Simulation summary

compound  symmetry  system  method  remark  result
Ba5In2Al2IrO13Cl  P63/mmc, no. 194  -  r2SCAN  -  principal EFG component Vzz at the Ir site -43.2 ×10²¹ V/m²; (Vxx − Vyy)/Vzz at the Ir site 0.04; magnitude of CQ(Ir) 853 MHz; frequency of the uppermost Ir NQR line 427 MHz
KBaFe2Cl8  P-1, no. 2  -  HSE06  -  magnitude of the largest Fe magnetic moment within atomic spheres 4.08 Bohr magnetons; magnitude of the largest Cl magnetic moment within atomic spheres 0.16 Bohr magnetons
KTlOs2O8  C2/m, no. 12  189Os Mössbauer resonance  r2SCAN  -  Os quadrupole coupling constant -11.55 mm/s; principal EFG component Vzz at the Os site -16.2 ×10²¹ V/m²; (Vxx − Vyy)/Vzz at the Os site 0.40
AgIrF6  R-3, no. 148  -  r2SCAN  -  principal EFG component Vzz at the Ir site 36.0 ×10²¹ V/m²; (Vxx − Vyy)/Vzz at the Ir site 0.15; magnitude of CQ(Ir) 711 MHz; frequency of the uppermost Ir NQR line 357 MHz
BaNiF6  R-3m, no. 166  valence-band holes  HSE06+SOC  -  peak τ-scaled power factor σS²/τ at 300 K 8.5 ×10¹⁰ W/(m K² s); peak τ-scaled power factor σS²/τ at 600 K 16 ×10¹⁰ W/(m K² s); peak τ-scaled power factor σS²/τ at 900 K 19 ×10¹⁰ W/(m K² s)
Bi3InO6  R-3, no. 148  In-on-Bi antisite defect (In_Bi), in the growth that favours it most  r2SCAN with HSE06 band edges  further charges may be stable  defect formation energy of the 0 charge state for EF at the valence band edge 0.50 eV
SrSn3Te4  P4/mmm  electrons  HSE06+SOC  -  peak τ-scaled power factor σS²/τ at 600 K 65 ×10¹⁰ W/(m K² s); peak τ-scaled power factor σS²/τ at 900 K 140 ×10¹⁰ W/(m K² s)
IrSbAs  P21/c, no. 14  Te-for-As substitution (Te_As)  HSE06  further charges may be stable  (1+/1-) transition level above the valence band 0.80 eV; (1+/1-) transition level below the conduction band 0.47 eV
C16H6O10Ti2  I4122, no. 98  at 300 K  r2SCAN+rVV10  -  lattice contribution to the thermal conductivity along c within one grain of size 100 nm 1.9 W/m·K
Ti3V3Pd2  R32  -  r2SCAN+SOC  -  vanadium orbital moment m_orb for S ∥ c -0.017 Bohr magnetons
Y2MnFeSi2  P-4m2  -  r2SCAN+SOC  -  mL(Y) with the spin axis along [0 1 0.79] 0.001 Bohr magnetons; mL(Mn) with the spin axis along [0 1 0.79] 0.015 Bohr magnetons; mL(Fe) with the spin axis along [0 1 0.79] 0.061 Bohr magnetons; Y orbital moment for magnetization along the a axis -0.004 Bohr magnetons; Mn orbital moment for magnetization along the a axis 0.009 Bohr magnetons; Fe orbital moment for magnetization along the a axis 0.060 Bohr magnetons
BeP2  P21/c  -  r2SCAN+SOC  -  undoped thermopower at 900 K with ∇T along the direction of best electrical conduction -4 μV/K
BaAuAl2Sn  I4mm  -  r2SCAN  -  principal EFG component Vzz at the Au site 6.06 ×10²¹ V/m²; (Vxx − Vyy)/Vzz at the Au site 0.00
CaC2O4  Pmna, no. 53  Cl-for-O substitution (Cl_O), site 4h at 0 0.47 0.18, in the growth that favours it most  r2SCAN with HSE06 band edges  -  defect formation energy of the +1 charge state for EF at the valence band edge -0.54 eV
tetragonal TiAlN2 (001) [rock salt (100)] contact on tetragonal Pb2ZrTiO6 (110) [perovskite (100)]  -  -  r2SCAN+rVV10 with HSE06 band edges  this method failed a lab check: a barrier's change between two metals on one substrate  electron Schottky barrier 0.30 eV
tetragonal NbAs (001) deposited on δ-UO3 (110)  -  -  r2SCAN+rVV10  this method failed a lab check: work of separation  work of separation 0.75 J/m^2